Computed values

Formula, Space group, Case, Functional, Magnetic moment per atom [μB/atom]
CsFeInF6, Imma, -, DFT (r2SCAN), 0.00
CuAlCr4S8, F-43m, "biaxial ε_∥ = +0.75%, (001) plane", PBE0, 0.86
Hf2Ti2VSi3, Pm, -, DFT-PBEsol, 0.07
CoRh, P4/mmm, -, DFT-PBEsol, 0.92
RhCu, Pmma, +2.4% axial strain in the [010] direction, DFT-PBE, 0.40
BiVSe4, P-6m2, strained +3% in shear between [11-20] and [0001], PBE+D3(BJ), 0.17
BeCe2As2Te, P-6m2, at 6 GPa, DFT (r2SCAN), 0.33
VPtTe4, P2/m, -2.4% biaxial strain in the (001) plane, DFT-PBE, 0.28